{"formula": "Sc₂Ru₄GaIn", "sg": "P4/mmm, #123", "xc": "MS2", "N(E) within ~0.2 eV of E_F [states/eV per atom]": 1.085}
{"formula": "Au₂Ge₃", "sg": "P6₃/mmc, #194", "xc": "PBEsol", "N(E) within ~0.2 eV of E_F [states/eV per atom]": 0.432}
{"formula": "Nb6CuAsP", "sg": "P-6", "case": "+2.4% biaxial strain in the (0001) plane", "xc": "optB88-vdW", "N(E) within ~0.2 eV of E_F [states/eV per atom]": 0.896}
{"formula": "Pt₂Al₃", "sg": "P-3m1, #164", "xc": "PBEsol", "N(E) within ~0.2 eV of E_F [states/eV per atom]": 0.173}
{"formula": "V₂MoSn", "sg": "Ama2, #40", "case": "(010) biaxial strain, ε = +1.5%", "xc": "PBEsol", "remark": "doubtful: the average over energy may be far from the value at the Fermi level itself, and can even change the other way", "N(E) within ~0.2 eV of E_F [states/eV per atom]": 0.665}
{"formula": "Fe₃Ir", "sg": "P4/mmm, #123", "xc": "LDA", "N(E) within ~0.2 eV of E_F [states/eV per atom]": 0.799, "average band velocity magnitude at E_F [10⁵ m/s]": 3.065, "electron spin polarization in an energy window around E_F [%]": -0.02, "largest atomic spin magnetic moment [μB]": 2.672}
{"formula": "TiCo₅", "sg": "F-43m, #216", "case": "(001) biaxial strain, ε = +0.75%", "xc": "LDA", "N(E) within ~0.2 eV of E_F [states/eV per atom]": 1.387, "electron spin polarization in an energy window around E_F [%]": -61.22, "largest atomic spin magnetic moment [μB]": 1.631, "MAE (positive for easy axis) [meV atom⁻¹]": -0.006, "E_MCA/V (easy axis positive) [MJ/m³]": -0.094, "atomic orbital magnetic moment (most magnetic element) [μB]": 0.061}
{"formula": "ThSi2-type BaGe2", "sg": "I41/amd", "xc": "PBEsol+SOC", "N(E) within ~0.2 eV of E_F [states/eV per atom]": 0.378}
{"formula": "ZrCu₂Ga", "sg": "P6₃/mmc, #194", "xc": "PBEsol", "N(E) within ~0.2 eV of E_F [states/eV per atom]": 0.438}
{"formula": "IrCuAl₂", "sg": "Cmme, #67", "case": "P = 1.5 GPa", "xc": "MN15-L", "N(E) within ~0.2 eV of E_F [states/eV per atom]": 0.074}
{"formula": "NbO2", "sg": "Fmm2", "xc": "HSE06+D3(BJ)", "N(E) within ~0.2 eV of E_F [states/eV per atom]": 0.318, "average band velocity magnitude at E_F [10⁵ m/s]": 3.896}
{"formula": "TaTi", "sg": "P4/nmm, #129", "case": "(100) biaxial strain, ε = -3%", "xc": "BEEF-vdW", "N(E) within ~0.2 eV of E_F [states/eV per atom]": 1.943, "average band velocity magnitude at E_F [10⁵ m/s]": 3.118, "strain energy per atom [meV atom⁻¹]": 13.71, "mean in-plane stress σ_∥ (positive = tensile) [GPa]": -3.434}
{"formula": "V2Se3", "sg": "R-3c", "xc": "PBEsol", "N(E) within ~0.2 eV of E_F [states/eV per atom]": 0.778}
{"formula": "InAu₂SnBi", "sg": "C2/m, #12", "xc": "r²SCAN+SOC", "N(E) within ~0.2 eV of E_F [states/eV per atom]": 0.390}
{"formula": "Sn₄PbSiN₂", "sg": "P2/m, #10", "xc": "rev-vdW-DF2", "N(E) within ~0.2 eV of E_F [states/eV per atom]": 0.401}
{"formula": "Zr₂VS₄Se₂", "sg": "P3m1, #156", "case": "P = 4 GPa", "xc": "r²SCAN+D3(BJ)", "N(E) within ~0.2 eV of E_F [states/eV per atom]": 0.271, "electron spin polarization in an energy window around E_F [%]": 8.97, "largest atomic spin magnetic moment [μB]": 1.168}
{"formula": "AgCu", "sg": "P4/mmm", "xc": "WC", "N(E) within ~0.2 eV of E_F [states/eV per atom]": 0.285}
{"formula": "CoMnS₃", "sg": "P2₁/m, #11", "xc": "mBEEF", "N(E) within ~0.2 eV of E_F [states/eV per atom]": 0.413, "electron spin polarization in an energy window around E_F [%]": -35.40, "largest atomic spin magnetic moment [μB]": 2.651}
{"formula": "FeIrSe₃", "sg": "Cmc2₁, #36", "xc": "BLYP", "N(E) within ~0.2 eV of E_F [states/eV per atom]": 0.434}
{"formula": "LuZrInAl", "sg": "P4mm, #99", "case": "at the lattice parameters of HfZrInAl", "xc": "MVS", "N(E) within ~0.2 eV of E_F [states/eV per atom]": 0.800, "average band velocity magnitude at E_F [10⁵ m/s]": 3.265}
{"formula": "La₂N₃", "sg": "P-3m1, #164", "xc": "LDA", "N(E) within ~0.2 eV of E_F [states/eV per atom]": 1.300}
{"formula": "Nb₂W₃Sn", "sg": "Cmmm, #65", "xc": "r²SCAN", "N(E) within ~0.2 eV of E_F [states/eV per atom]": 0.556}
{"formula": "TiHf₂TaSi₄", "sg": "Pmmm, #47", "case": "+1.5% uniaxial strain parallel to [100]", "xc": "PBEsol", "N(E) within ~0.2 eV of E_F [states/eV per atom]": 0.524, "strain energy per atom [meV atom⁻¹]": 1.732, "uniaxial stress (+ tensile, − compressive) [GPa]": 2.339}
{"formula": "niobium", "xc": "HSE06", "N(E) within ~0.2 eV of E_F [states/eV per atom]": 1.246, "average band velocity magnitude at E_F [10⁵ m/s]": 6.733}